* ZrGe₂/β-Ga₂O₃(001) interface: r2SCAN with HSE06 band edges (remark: this method failed its lab check) electron barrier -0.02 eV, hole barrier 4.20 eV
* amorphous Ga0.5Y0.5O1.29N0.14 on GaN: DFT (r2SCAN) (remark: a learned potential made the glass) insulator density 4.989 g/cm³, insulator's optical permittivity 3.763
* CdS₁₋ₓTeₓ (x = 0.25)/AlP₁₋ₓSbₓ (x = 0.75) (substrate: MgS₀.₆₂₅Te₀.₃₇₅(110)): HSE06 + SOC hole barrier from the first layer into the second -0.957 eV, computed first layer's gap 1.415 eV, computed second layer's gap 1.288 eV
* Pt₇Cu/InAlAs₂(110) interface: DFT (r2SCAN) interface energy -0.19 J/m²
* GaSb/CdS₁₋ₓSeₓ (x = 0.9375) (substrate: GaSb(110)): HSE06 + SOC hole barrier from the first layer into the second 1.503 eV, computed first layer's gap 0.593 eV, computed second layer's gap 1.408 eV
* Fd-3m CoCr2O4(111) on R-3m RbErO2(0001): r2SCAN+rVV10 work of separation 0.29 J/m², shortest distance across 2.89 Å, interface dipole 3.06 eV
* GaSb/In₀.₄₃₇₅Ga₀.₅₆₂₅As₀.₃₇₅Sb₀.₆₂₅ (substrate: GaSb(001)): HSE06 + SOC electron barrier from the first layer into the second -0.453 eV, hole barrier from the first layer into the second 0.144 eV, computed first layer's gap 0.589 eV, computed second layer's gap 0.280 eV
* MoS₂ monolayer with an a-SiO₁.₇₁N₀.₁₉ overlayer: r2SCAN with hybrid band edges (remark: a learned potential made the glass; this method failed its lab check) electron barrier 3.28 eV, hole barrier 3.178 eV
* Sc/β-Ga₂O₃(010) interface: DFT (r2SCAN) interface energy -7.20 J/m²
* P in place of As at the interface of Pd(001) on GaAs(001), 1.56×10¹⁴ per cm²: DFT (r2SCAN) (remark: an idealized interface; this method failed its lab check on Si and Ge) electron barrier 0.55 eV, hole barrier 0.41 eV
* TiSb₂(112)/GeSe(100) junction: r2SCAN+rVV10 (remark: this method failed a lab check: work of separation) work of separation 0.60 J/m²
* InₓGa₁₋ₓSb (x = 0.25)/In₀.₃₁₂₅Al₀.₅₆₂₅Ga₀.₁₂₅Sb (substrate: In₀.₂₅Ga₀.₇₅Sb(001)): HSE06 + SOC electron barrier from the first layer into the second 0.624 eV, hole barrier from the first layer into the second 0.215 eV, computed first layer's gap 0.320 eV, computed second layer's gap 1.160 eV